{"formula": "Mg2Nb2O7", "sg": "C2/m", "case": "(0 1 0) face, 8.7 Å thin film", "xc": "r²SCAN+rVV10", "VBM depth below vacuum [eV]": 7.4}
{"formula": "Ba3PtPd4Au4", "sg": "P2", "xc": "DFT (r2SCAN)", "mean atomic volume [Å^3/atom]": 22}
{"formula": "InB3P2As2", "sg": "Amm2", "case": "neutral phosphorus on the arsenic site, 72-atom supercell", "xc": "hybrid DFT (HSE06)", "density of states within about 0.4 eV of the Fermi energy [states/eV per atom]": 0.010}
{"formula": "CdH2F4", "sg": "Fddd", "xc": "SevenNet-l3i5 (machine-learned potential)", "ΔHf [eV per atom]": -1.9}